Calculated properties

DFT (PBEsol) gives Mg at the Ga position in zinc blende GaP [F-43m] (net charge -1 e) a Mg-P bond length (4 nearest P atoms) of 2.46 Å and a harmonic magnesium–phosphorus stretch constant for the 4 closest phosphorus atoms of 5.6 eV/Å².